Crystal & Symmetry & Theory & B$_0$ [GPa] \\
\hline
Al2 Hg3 Li2 Mg2 S9 & Cm & r²SCAN+rVV10 & 54 \\
Ba2LaO3 & Immm & r2SCAN & 88 \\